Task: estimate the LDA result for the (010) surface of Ga3P2As (Cc) (5.8 Å film).
Answer: VBM depth below vacuum 5.5 eV

Q: What does r2SCAN give for neutral V_Al in tetragonal HfTiInAl (P4mm, #99) (calculated in a cell of 32 atoms)?
A: The mean outward NN displacement Δr around the defect is -0.015 Å and the maximum host-atom displacement Δr_max is 0.078 Å.

Q: What does PBEsol give for the (11-20) face of rhombohedral BaCuZn2 (R3m, #160) (6.5 Å thick layer)?
A: The electronic density of states near the Fermi level (within about 0.2 eV) is 0.449 states/eV per atom.

Q: What does AM05 give for neutral Al_Ir (11-fold site) in rhombohedral Ir3Al4 (R-3m, #166) (calculated in a cell of 28 atoms)?
A: The electronic density of states near the Fermi level (within about 0.4 eV) is 0.290 states/eV per atom.

Task: estimate the PBEsol result for the (010) face of monoclinic InAlTe3 (Cc, #9) (19.3 Å thick layer).
Answer: electron affinity 4.2 eV

Task: estimate the LDA result for Ag_As in tetragonal CdAs2 (I4122, #98) (substitution level 1/16) (remark: doubtful: it includes the strain energy of another functional's geometry).
Answer: substitution energy E_sub 1.7 eV

Q: What does LDA give for the (100) face of orthorhombic Ca2Ir2Ni (Immm, #71) (4.3 Å thick layer)?
A: The work function Φ is 2.9 eV.

Q: What does HSE06+D3(BJ) give for monoclinic NbWSe4 (Cm, #8)?
A: The electronic density of states near the Fermi level (within about 0.4 eV) is 0.313 states/eV per atom.

Q: What does LDA give for antifluorite K2ReBr6 (Fm-3m) (remark: not the ground state)?
A: The largest on-site spin moment is 2.045 μB.

Task: estimate the r2SCAN result for monoclinic Ni5Co3Cu3 (Cm, #8).
Answer: electronic density of states near the Fermi level (within about 0.4 eV) 0.872 states/eV per atom, near-E_F spin polarization -67.44 % and largest on-site spin moment 2.000 μB

Q: What does HSE06 give for neutral V_Hf in cubic HfZrMoZn (F-43m, #216) (32-atom supercell, elemental reference states) (remark: doubtful: it includes the strain energy of another functional's geometry)?
A: The defect formation energy is 3.7 eV.

Q: What does PBEsol give for the (11-20) face of rhombohedral Li2MgZnN2 (R3m, #160) (5.2 Å thick layer)?
A: The surface energy γ is 1.3 J/m2.

Task: estimate the r2SCAN+SOC result for In_Au in rhombohedral Sc2AuAl3 (R-3m, #166) (substitution level 1/8).
Answer: substitution energy E_sub 1.5 eV

Q: What does r2SCAN+rVV10 give for Al_Ni (11-fold site) in hexagonal Ni2Sn (P63/mmc, #194) (substitution level 1/24)?
A: The electronic density of states near the Fermi level (within about 0.4 eV) is 0.541 states/eV per atom.

Q: What does LDA give for a (11-20) film of MgCN2 (about 8 Å thick, with Cd for the outermost Mg)?
A: The electron affinity is 2.8 eV.

Q: What does MACE-MPA-0 (machine-learned potential) give for Pt_Au (site 2 of 2) in monoclinic Au3O4 (P21/c, #14) (substitution level 1/12)?
A: The substitution energy E_sub is -0.7 eV.

Task: estimate the PET-MAD-S 1.6+D3(BJ) (machine-learned potential) result for trigonal MgCd2STe2 (P3m1, #156).
Answer: ΔH_f -0.8 eV per atom

Q: What does PET-MAD-S 1.6 (machine-learned potential) give for neutral Al_Ag (site 1 of 3) in orthorhombic Au2Ag5Al (Pbam, #55) (32-atom supercell, elemental reference states)?
A: The defect formation energy is -0.2 eV.

Task: estimate the PBEsol result for cubic Zr3Pt (Pm-3n, #223).
Answer: atomic volume 20 Å³/atom

Task: estimate the r2SCAN+rVV10 result for neutral Cl_N in triclinic VNCl4 (P-1, #2) (calculated in a cell of 36 atoms).
Answer: calculated largest spacing between adjacent energy levels near the Fermi level 0.818 eV and calculated ε(lowest unoccupied) − ε(highest occupied) 0.818 eV

Q: What does HSE06 give for the (0001) face of rhombohedral Mg8ScPt6 (R-3, #148) (10.8 Å thick layer)?
A: The calculated band gap is 0.0 eV.

Task: estimate the PBEsol result for the (110) surface of Hf5CN4 (C2/m) (6.0 Å film).
Answer: work function Φ 3.6 eV

Task: estimate the r2SCAN+D3(BJ) result for neutral V_Ag in orthorhombic AgBiSBr2 (Cmcm, #63) (calculated in a cell of 30 atoms) (remark: doubtful: the moment doesn't fit the electron count, so bands are partly filled on this k-mesh).
Answer: net μ_spin per cell 0.543 μB and largest on-site spin moment 0.057 μB

Task: estimate the PBEsol result for trigonal Nb2V2CN3 (P3m1, #156).
Answer: incompressibility 329 GPa